Computed values

- boron nitride (F-43m, no. 216), point defect Mn_B, charge +1, spin 1/2, about D2d symmetry, nucleus: B with 4 N at 1.55 to 1.57 Å, 4.44 Å from the atom with the most spin, mean of 4 alike: HSE06 hybrid DFT (remark: in a test radical the isotropic part was over 25% off the all-electron value) ¹¹B Fermi contact term A_iso 0.35 MHz, ¹¹B anisotropic hyperfine constant b (A∥ = a + 2b) 0.28 MHz